DFT results

tetragonal Rh-Co compound Rh$_{8}$Co [I4/mmm] by HSE (remark: not the ground state; doubtful) → net spin moment 0.76 μB per atom
tetragonal ytterbium iron germanide (YbFe$_{4}$Ge$_{2}$) [P4$_{2}$/mnm], (100) surface, 3.5 Å thick layer by GGA-PBEsol → net spin moment 1.04 μB per atom
tetragonal Mn-Fe-Pt-Ni compound MnFe$_{2}$PtNi$_{2}$ [P4mm] by HSE (remark: not the ground state; doubtful: the cells may be in different spin or electronic states, so their differences needn't come from the stated change) → net spin moment 2.06 μB per atom
V2MnBr6 [C2/m], sheet, 1 layer by SOGGA (remark: not the ground state) → net spin moment 1.22 μB per atom